Computed values

C2/m CuAl(001) on I4/mmm Ba2PbO4(001) by r²SCAN+rVV10 -> closest atomic contact across the interface 1.73 Å, interface dipole barrier 1.78 eV
Fm-3m TiN(100) on C2/m MgV2O6(201) by r²SCAN+rVV10 -> closest atomic contact across the interface 1.83 Å, interface dipole barrier -3.12 eV
tetragonal AlInAs2(100) [zincblende (110)]/trigonal SiO2(01-11) junction by r²SCAN+rVV10 -> closest atomic contact across the interface 1.74 Å
fcc Pd(111)/trigonal SrMg2As2(0001) junction, coincidence cell 2 by r²SCAN+rVV10 -> closest atomic contact across the interface 2.42 Å, interface dipole barrier 1.93 eV
Im-3m W(110) on P21212 As2SO6(001), fit 2 by r²SCAN+rVV10 -> closest atomic contact across the interface 2.11 Å, interface dipole barrier -0.127 eV
Im-3m Na(100) on P-62m TaN(11-20) by r²SCAN+rVV10 -> closest atomic contact across the interface 2.38 Å
bcc Nb(100)/cubic BaSe(100) junction by r²SCAN+rVV10 -> closest atomic contact across the interface 2.80 Å, interface dipole barrier 1.29 eV
cubic CoSi(100)/anti-Ruddlesden-Popper Ca4P2O(001) junction by r²SCAN+rVV10 -> closest atomic contact across the interface 2.43 Å, interface dipole barrier 2.01 eV
P42/mnm MoO2(100) on Fm-3m PbS(111) by r²SCAN+rVV10 -> closest atomic contact across the interface 2.71 Å, interface dipole barrier 1.62 eV
Pnnm CuSe2(010) on Cmc21 Si2N2O(110) by r²SCAN+rVV10 -> closest atomic contact across the interface 1.84 Å, interface dipole barrier -0.634 eV
hexagonal MgB2(0001)/ferroelectric orthorhombic ZrO2(100) junction by r²SCAN+rVV10 -> closest atomic contact across the interface 1.50 Å, interface dipole barrier 1.09 eV
orthorhombic Ti9Se2(010)/cubic KHgF3(100) junction by r²SCAN+rVV10 -> closest atomic contact across the interface 1.83 Å, interface dipole barrier -0.359 eV
P63/mmc Zr(10-10) on I-42m Zr3GeO8(001) by r²SCAN+rVV10 -> closest atomic contact across the interface 2.08 Å, interface dipole barrier -0.433 eV
tetragonal ZrAl3(001)/cubic ZnGa2O4(100) junction by r²SCAN+rVV10 -> closest atomic contact across the interface 1.83 Å, interface dipole barrier -0.907 eV
tetragonal Ni2B(110)/rhombohedral Al2O3(0001) junction by r²SCAN+rVV10 -> closest atomic contact across the interface 2.13 Å, interface dipole barrier 0.517 eV
tetragonal Sn(100)/cubic CaO(100) junction by r²SCAN+rVV10 -> closest atomic contact across the interface 2.23 Å, interface dipole barrier 1.61 eV
Fm-3m Au(110) on Fd-3m ZnGa2O4(110), fit 3 by r²SCAN+rVV10 -> closest atomic contact across the interface 2.13 Å, interface dipole barrier -0.570 eV
P-3m1 PtSe2(0001) on P3221 CaIr2P2(0001) by r²SCAN+rVV10 -> closest atomic contact across the interface 2.41 Å, interface dipole barrier 0.746 eV
I4/mmm Sr2ZnN2(001) on Fd-3m La2Sn2O7(100) by r²SCAN+rVV10 -> closest atomic contact across the interface 2.03 Å
α-Al(100)/monoclinic Ba2ZnO3(001) junction by r²SCAN+rVV10 -> closest atomic contact across the interface 1.78 Å, interface dipole barrier 2.70 eV
monoclinic ZrTe3(001)/cubic BAs(110) junction by r²SCAN+rVV10 -> closest atomic contact across the interface 2.40 Å, interface dipole barrier -0.160 eV
cubic HfW2(110)/cubic BeSe(110) junction by r²SCAN+rVV10 -> closest atomic contact across the interface 2.35 Å, interface dipole barrier -1.13 eV
cubic SrTl(110)/ferroelectric orthorhombic ZrO2(110) junction by r²SCAN+rVV10 -> closest atomic contact across the interface 2.37 Å, interface dipole barrier 1.26 eV
tetragonal FePt(001)/orthorhombic antiperovskite Ba3GeO(010) junction by r²SCAN+rVV10 -> closest atomic contact across the interface 3.10 Å, interface dipole barrier 3.06 eV